First-principles data

Formula	Case	Theory	Remark	Result
(101)-oriented alpha-cristobalite SiO2 with a silanol number of 4.9 OH/nm2 (all single silanols)	reaction O-AlBr2* + H2O → O-AlBr(OH)* + HBr (co-reactant's ligand exchange; following O-H* + AlBr3 → O-AlBr2* + HBr; the grafted Al is bonded to one O and one OH of the surface), computational cell spanning 1.63 nm^2	HSE06-D3(BJ)//r²SCAN+rVV10 with a ωB97M-V cluster correction	not checked against measurements; includes a rearrangement of the surface	energy change on reactant adsorption (adsorbed minus separated) -1.05 eV
Si(111)-(2×2) in the adatom/rest-atom reconstruction, adsorbate-free	etch step PF3(g) → F (on 1 Si) + PF2 (on 1 Si), with the surface's Si-Si and Si-Si parted, and Si-Si formed (PF3 breaking its P-F bond), in-plane supercell area: 1.54 nm2	rev-vdW-DF2//r²SCAN+rVV10	not checked against measurements	energy of adsorption before the reaction step (negative if bound) -0.31 eV; energy change from the separated reactants to the product -1.68 eV; reaction energy of the same dissociation from separated reactants to the lowest-energy product found (bonding may differ from the equation) -1.89 eV